With r²SCAN+U, we obtain for quadruple perovskite TmCu3Mn4O12 (Im-3) a modulus of elasticity in shear of 108 GPa, a Young modulus of 280 GPa, a Poisson's ratio σ of 0.29, a density ρ of 6.76 g cm⁻³, an inverse volume compressibility of 223 GPa and an A^U of 0.01.